First-principles data

1. loss of one H atom from adsorbed CH2NH to the surface, forming CHNH* and H*, on Si-terminated Mo3Si(110): optB88-vdW//rev-vdW-DF2 (remark: not checked against measurements) reaction energy E_rxn, non-interacting separate adsorbates 0.54 eV
2. substitutional Hf at the W site 5.1 Å below the Si-terminated (112) surface of tetragonal WSi2: r2SCAN+rVV10 on rescaled rev-vdW-DF2 geometries (remark: the same calculation in rev-vdW-DF2 missed its lab check on pure metals) E_sub (Hf replacing W, solid Hf and W as references) 0.50 eV
3. supported Ta_6 cluster on bare α-Al2O3(0001), not reacted with the substrate: r2SCAN+rVV10 (remark: this method missed its lab check; the flat form isn't level) energy of the heaped or upright form less the flat-lying form 0.28 eV
4. free-standing (0001)-cut membrane of corundum-structured Ga2O3 (R-3c) comprising 6 cationic layers, indexing cell: 5.0 × 5.0 × 13.4 Å, adsorbates: none: r2SCAN+rVV10 (remark: not checked against measurements) surface stress fxx (x along the 4.99 Å cell edge, tensile > 0) -2.91 N/m, surface stress perpendicular to the 4.99 Å cell edge (tensile positive) -2.91 N/m, absolute in-plane shear surface stress parallel to the 4.99 Å cell edge 0.01 N/m